Simulation summary

## AuAg(11-20) surface (P-6m2), thickness t = 8.6 Å
DFT (LDA) results
remark: doubtful: it includes the strain energy of another functional's geometry
surface energy: 1.38 J/m²

## Ti3Ni5(110) surface (P4/mmm), thickness t = 6.5 Å
WC results
remark: doubtful: it includes the strain energy of another functional's geometry
surface energy: 2.27 J/m²

## Ru2BiO6 (P-31m)
hybrid DFT (HSE06) results
density of states within about 0.2 eV of the Fermi level: 0.655 states/eV per atom

## Ag4Al(110) surface (I4/m), thickness t = 13.5 Å
DFT (LDA) results
density of states within about 0.2 eV of the Fermi level: 0.326 states/eV per atom

## Sr3Ga3Ge2NbO14 (P321)
PBEsol+DMFT results
largest lasting moment of a d shell in the paramagnet: 0.000 μB
largest instantaneous moment of a d shell: 1.343 μB

## Hg7Se2Te5 (Cm)
PET-OMAD-S (machine-learned potential) results
energy of formation: -0.15 eV per atom

## TaSi4C5 (P3m1)
GFN1-xTB (tight binding) results
density of states within about 0.4 eV of the Fermi level: 0.269 states/eV per atom

## Hf2Ta2Se2Te5S (Cm)
DFT (r2SCAN) results
remark: doubtful: it includes the strain energy of another functional's geometry
energy of formation: -0.90 eV per atom

## ScAsTe (Pnma)
DFT-PBEsol results
shear modulus (Hill average): 53.07 GPa
Young's modulus (Hill average): 129.9 GPa
Poisson's ratio (Hill average): 0.224
longitudinal speed of sound in a polycrystal: 4.843 km/s
transverse speed of sound in a polycrystal: 2.889 km/s
elastic Debye temperature: 342.1 K

## La2Se3 (lanthanum(III) selenide) (R-3c), (0001) slab, thickness t = 6.5 Å
hybrid DFT (HSE06) results
mean distance to the nearest neighbour: 2.825 Å
distance between the film's outermost nuclei: 4.569 Å
shortest distance between two atoms: 2.781 Å

## GeO (germanium monoxide) (Imm2)
r²SCAN+rVV10 results
lattice constant a: 2.956 Å
lattice constant b: 12.97 Å
lattice constant c: 4.137 Å
density: 3.711 g/cm³
mean distance to the nearest neighbour: 1.934 Å
mean spacing of the layers: 6.486 Å

## Si4C3Sn(11-20) surface (R3m), thickness t = 8.3 Å
SOGGA results
density of states within about 0.2 eV of the Fermi level: 0.218 states/eV per atom

## VCo4Al5(110) surface (P4/mmm), thickness t = 5.9 Å
DFT-PBEsol results
remark: doubtful
net moment: 0.08 μB per atom

## Y2Sc5AlN8 (C2/m), N-site C (C_N) (next to 4 Sc and 2 Y), substitution level 1/16
DFT (r2SCAN) results
net spin moment of the cell: 1 μB

## Ca6VO8 (Fm-3m), Na substituting for Ca, 1 in 12
DFT-PBEsol results
net spin moment of the cell: 1 μB
largest spin moment on one atom: 0.420 μB

## Zn2InAl2 (I4/mmm), (100) surface, 9.9 Å film
DFT (r2SCAN) results
work function: 4.49 eV